Simulation summary

cesium rubidium gold phosphide CsRbAuP (space group Ama2, orthorhombic), (010) surface plane, 7.6 Å film; DFT (LDA) (remark: doubtful: it includes the strain energy of another functional's geometry); specific surface energy 0.51 J m-2
FrCdP (space group P4/nmm), (101) surface, 8.0 Å film; BEEF-vdW; specific surface energy 0.38 J m-2
vanadium niobium oxide VNbO₄ (space group Pbcn, orthorhombic), (010) surface plane, 5.7 Å film; WC (remark: doubtful: it includes the strain energy of another functional's geometry); specific surface energy 1.17 J m-2
Sn₅STe₄ (space group R-3m, rhombohedral), (11-20) surface plane, 6.6 Å film; DFT-PBEsol; specific surface energy 0.42 J m-2
Zr5S2 (space group C2/c), (001) surface, 9.6 Å film; DFT-r2SCAN; specific surface energy 1.69 J m-2
intermetallic Zr₂Co₂Al (space group P4/mbm, tetragonal), (100) surface plane, 10.3 Å film; PET-OMat-S (machine-learned potential); specific surface energy 1.77 J m-2
intermetallic In₂Au₂Sn (space group P2₁/m, monoclinic), (010) surface plane, 9.4 Å film; DFT-PBEsol; specific surface energy 0.72 J m-2
intermetallic Sc₂ZrIn (space group I4/mmm, tetragonal), (100) surface plane, 6.6 Å film; MACE-MPA-0 (machine-learned potential); specific surface energy 1.29 J m-2